First-principles data

When cleavage along a (100) plane decorated with H interstitials in Mo [Im-3m] (Γ_H = 10.07 nm⁻² (1 per primitive 2D cell), cell charge q = 0, cleaved between atomic planes spaced by 1.58 Å) is calculated with PBEsol on rescaled r²SCAN geometries (remark: may be of another magnetic state; may depend on the slab's thickness), the change in relaxed work of separation per H atom (bulk-to-surface segregation energy, negative if embrittling) is -1.13 eV and the relative change in relaxed work of separation with respect to the pure crystal is -25.9 %.